First-principles data

Calculations on tetragonal LuSbTe [P4/nmm] with r²SCAN yield a shear modulus of 35 GPa and a Young's modulus of 89 GPa.